Computed values

α-cristobalite SiO2 in P41212 | PBEsol | static εr 4.1; vs lab value: static permittivity = 3.81 (cristobalite, ceramic, microwave frequency)